Computed values

Task: estimate the PBEsol result for cubic strontium ferrate(IV) (alternating spin-up and spin-down (111) planes) (remark: doubtful).
Answer: energy relative to the ferromagnetic start 291.2 meV per Fe atom

Task: estimate the r2SCAN result for orthorhombic FeSnGe (Ima2) (ISPIN = 1) (remark: doubtful: it includes the strain energy of another functional's geometry).
Answer: energy relative to the ferromagnetic start 506.1 meV per Fe atom

Q: What does LAK give for Sr2Fe2OS2F2 (I4/mmm) (spins alternating (101) planes) (remark: doubtful: it includes the strain energy of another functional's geometry)?
A: The energy relative to the ferromagnetic start is 34.22 meV per Fe atom.

Q: What does PBEsol give for InFe2GaO6 (P-3m1) (no spin) (remark: doubtful)?
A: The energy relative to the ferromagnetic start is 404.6 meV per Fe atom.

Q: What does RPBE give for hexagonal SnFe3 (P63/mmc) (alternating spin-up and spin-down (0001) planes) (remark: doubtful: it includes the strain energy of another functional's geometry)?
A: The energy relative to the ferromagnetic start is 203.2 meV per Fe atom.

Task: estimate the WC result for BaFeO3 (Pm-3m) (no spin) (remark: doubtful: it includes the strain energy of another functional's geometry).
Answer: energy relative to the ferromagnetic start 899.4 meV per Fe atom

Task: estimate the PBE result for LuFe6Ge3Si3 (P-6m2) (no spin) (remark: doubtful: it includes the strain energy of another functional's geometry).
Answer: energy relative to the ferromagnetic start 142.7 meV per Fe atom

Q: What does rSCAN give for cubic NbFePb2O6 (Fm-3m) (ISPIN = 1) (remark: doubtful: it includes the strain energy of another functional's geometry)?
A: The energy relative to the ferromagnetic start is 662.1 meV per Fe atom.

Q: What does r2SCAN give for tetragonal barium iron niobate (Ba2FeNbO6) (P4/mmm) (ISPIN = 1) (remark: doubtful: it includes the strain energy of another functional's geometry)?
A: The energy relative to the ferromagnetic start is 1662 meV per Fe atom.

Task: estimate the r²SCAN+rVV10 result for L10 iron palladium (alternating spin-up and spin-down (110) planes) (remark: doubtful: it includes the strain energy of another functional's geometry).
Answer: energy relative to the ferromagnetic start 367.3 meV per Fe atom

Q: What does vdW-DF-cx give for monoclinic NbFeTe3 (P21/m) (ISPIN = 1) (remark: doubtful: it includes the strain energy of another functional's geometry)?
A: The energy relative to the ferromagnetic start is 216.5 meV per Fe atom.

Q: What does LDA give for orthorhombic iron(III) niobate (FeNbO4) (Cmmm) (ISPIN = 1)?
A: The energy relative to the ferromagnetic start is -111.9 meV per Fe atom.

Q: What does PBE give for cubic AlFe3H (Pm-3m) (ISPIN = 1) (remark: doubtful: it includes the strain energy of another functional's geometry)?
A: The energy relative to the ferromagnetic start is 333.3 meV per Fe atom.

Q: What does PBE give for HfFe2 (Fd-3m) (spins alternating (001) planes) (remark: doubtful: it includes the strain energy of another functional's geometry)?
A: The energy relative to the ferromagnetic start is 156.1 meV per Fe atom.

Task: estimate the PBE result for Sc2FeO3S (P-6m2) (spins alternating (0001) planes) (remark: doubtful: it includes the strain energy of another functional's geometry).
Answer: energy relative to the ferromagnetic start -1.78 meV per Fe atom

Q: What does PBEsol give for RbFe2Bi2 (I4/mmm) (spins alternating (001) planes) (remark: doubtful)?
A: The energy relative to the ferromagnetic start is 11.42 meV per Fe atom.

Q: What does r2SCAN give for rhombohedral SnZnFe4W2 (R-3m) (alternating spin-up and spin-down (10-10) planes) (remark: doubtful: it includes the strain energy of another functional's geometry)?
A: The energy relative to the ferromagnetic start is -57.03 meV per Fe atom.

Task: estimate the PBEsol result for cubic Fe2La (Fd-3m) (ISPIN = 1) (remark: doubtful).
Answer: energy relative to the ferromagnetic start 280.0 meV per Fe atom

Q: What does r2SCAN give for γ′-Fe4C (Pm-3m) (no spin) (remark: doubtful: it includes the strain energy of another functional's geometry)?
A: The energy relative to the ferromagnetic start is 846.2 meV per Fe atom.

Q: What does PBEsol give for NaFeF3 (Cmcm) (no spin) (remark: doubtful)?
A: The energy relative to the ferromagnetic start is 1572 meV per Fe atom.

Task: estimate the WC result for Na4FeO3 (Cc) (spins alternating (001) planes) (remark: doubtful: it includes the strain energy of another functional's geometry).
Answer: energy relative to the ferromagnetic start -11.44 meV per Fe atom

Task: estimate the LDA result for SnFe3Ge2 (P-6m2) (spins alternating (0001) planes) (remark: doubtful: it includes the strain energy of another functional's geometry).
Answer: energy relative to the ferromagnetic start -16.95 meV per Fe atom

Task: estimate the WC result for α-Fe2O3 (R-3c) (spins alternating (10-10) planes) (remark: doubtful: it includes the strain energy of another functional's geometry).
Answer: energy relative to the ferromagnetic start -389.1 meV per Fe atom

Q: What does PBE give for triclinic Fe2SrP4O14 (P-1) (alternating spin-up and spin-down (001) planes) (remark: doubtful: it includes the strain energy of another functional's geometry)?
A: The energy relative to the ferromagnetic start is -27.83 meV per Fe atom.

Task: estimate the PBE result for FeIn2S4 (Fd-3m) (spins alternating (001) planes) (remark: doubtful: it includes the strain energy of another functional's geometry).
Answer: energy relative to the ferromagnetic start 27.41 meV per Fe atom

Task: estimate the optB86b-vdW+U result for cubic lead iron tantalate (Pb2FeTaO6) (Fm-3m) (ISPIN = 1) (remark: doubtful: it includes the strain energy of another functional's geometry).
Answer: energy relative to the ferromagnetic start 2158 meV per Fe atom

Task: estimate the LDA result for Fe6GaSb (P-6m2) (no spin) (remark: doubtful: it includes the strain energy of another functional's geometry).
Answer: energy relative to the ferromagnetic start 76.05 meV per Fe atom

Q: What does RPBE give for BaCaFe2O6 (P4/mmm) (spins alternating (001) planes) (remark: doubtful: it includes the strain energy of another functional's geometry)?
A: The energy relative to the ferromagnetic start is 33.41 meV per Fe atom.

Task: estimate the PBE result for antiperovskite GaFe3N (ISPIN = 1) (remark: doubtful).
Answer: energy relative to the ferromagnetic start 58.54 meV per Fe atom

Q: What does PBE give for tetragonal FeZrRbAs2 (I-4m2) (alternating spin-up and spin-down (110) planes) (remark: doubtful: it includes the strain energy of another functional's geometry)?
A: The energy relative to the ferromagnetic start is 157.2 meV per Fe atom.

Task: estimate the r2SCAN result for BiFeO3 (R3c) (no spin) (remark: doubtful: it includes the strain energy of another functional's geometry).
Answer: energy relative to the ferromagnetic start 949.4 meV per Fe atom

Q: What does WC give for B35 iron germanide (ISPIN = 1) (remark: doubtful: it includes the strain energy of another functional's geometry)?
A: The energy relative to the ferromagnetic start is 186.7 meV per Fe atom.